C$_{6}$H$_{6}$BFO$_{2}$ (space group P2$_{1}$/c), +2% isotropic strain within the (010) plane
functional: r2SCAN+D3(BJ)
strain energy: 0.756 meV atom⁻¹
mean in-plane stress (negative in compression): 0.604 GPa

Co1 Fe2 Sn1 (space group F-43m)
functional: r²SCAN
formation energy from the elements: 0.06 eV per atom

Ba1 Cr1 Nb1 O6 Sr1 (space group F-43m), collinear AFM, moments changing sign from one (001) plane to the next
functional: HSE
remark: doubtful: it includes the strain energy of another functional's geometry
total energy with respect to the ferromagnetically initialized calculation: -22.40 meV per Cr atom

Al1 La12 Zn3 (space group P4/mmm)
functional: HSE12+SOC
mean atomic volume: 31.5 Å³ per atom

Ge1 Ni2 S4 (space group Fd-3m)
functional: r²SCAN
formation energy from the elements: -0.34 eV per atom

In1 Mo1 Se3 W2 (space group P2$_{1}$/m)
functional: r²SCAN
mass density: 8.405 g/cm^3
average nearest-neighbour interatomic distance: 2.751 Å
unit-cell parameter a: 9.089 Å
unit cell dimension b: 4.488 Å
lattice parameter c: 9.097 Å
lattice parameter β (conventional cell): 119.8 deg

InSeCl (indium selenide chloride) (space group Pmmn)
functional: r2SCAN+D3(BJ)
50th-percentile optical transition energy: 5.588 eV

Au5 W1 (space group P-62m), (0001) biaxial strain, ε$_{∥}$ = +2.4%, ε$_{⊥}$ = 0
functional: r²SCAN
average nearest-neighbour interatomic distance: 2.851 Å
d$_{min}$(Au–first shell): 2.781 Å
longest Au bond length in the first coordination shell: 3.018 Å

CuSnZn2O4 (space group Pmm2)
functional: GGA-PBEsol
magnetic moment per atom: 0.12 μB per atom

Cs3 F1 H2 (space group I4/mmm)
functional: GGA-PBEsol
mean atomic volume: 28.7 Å³ per atom

Al1 Ga1 Te2 (space group Cm), +3% isotropic strain within the (001) plane
functional: r2SCAN+D3(BJ)
direction-averaged hole mass m$_{h}$ (harmonic mean): 0.263 m₀
strain energy: 14.45 meV atom⁻¹
mean in-plane stress (negative in compression): 2.380 GPa

Ag4 Mn1 Sn1 (space group R3m)
functional: PET-OMat-S (machine-learned potential)
formation energy from the elements: 0.19 eV per atom